{"compound": "Ag12Sn3Sb", "space_group": "Pmm2", "method": "r²SCAN", "volume per atom [Å³/atom]": 19.0}